Simulation summary

r2SCAN meta-GGA run on ScNb2O6 [P21/c], (010) surface, 7.1 Å film finished: E_surf = 1.02 J m-2
MACE-MPA-0 (machine-learned potential) run on Na5InO4(010) slab [#59], 11.4 Å film finished: E_surf = 0.65 J m-2
r2SCAN meta-GGA run on VPd6Cu5(010) slab [#65], 5.8 Å film finished: E_surf = 1.65 J m-2
PET-MAD-S 1.6 (machine-learned potential) run on CuAu5Sn4(110) slab [#79], 17.8 Å film finished: E_surf = 0.56 J m-2
DFT (PBEsol) run on Pt2Ni3Al5 [P4/mmm], (101) surface, 8.7 Å film finished: E_surf = 2.25 J m-2
optB88-vdW run on Y2CuGa(110) slab [#225], 7.4 Å film (remark: doubtful: it includes the strain energy of another functional's geometry) finished: E_surf = 1.20 J m-2
DFT-LDA run on LaGaAl3 [I4mm], (100) surface, 6.4 Å film (remark: doubtful: it includes the strain energy of another functional's geometry) finished: E_surf = 1.13 J m-2
r2SCAN meta-GGA run on Ga2Al [P4/mmm], (001) surface, 12.2 Å film finished: E_surf = 0.57 J m-2
PET-OMAD-S (machine-learned potential) run on Pd8SbP2(100) slab [#12], 10.6 Å film finished: E_surf = 1.23 J m-2
SevenNet-0 (machine-learned potential) run on Rh5Pt2(001) slab [#139], 13.4 Å film finished: E_surf = 1.37 J m-2
HISS run on Y2Au(010) slab [#62], 14.7 Å film (remark: doubtful: it includes the strain energy of another functional's geometry) finished: E_surf = 1.24 J m-2
r2SCAN meta-GGA run on LaPdSb2(100) slab [#129], 9.0 Å film (remark: doubtful: it includes the strain energy of another functional's geometry) finished: E_surf = 0.83 J m-2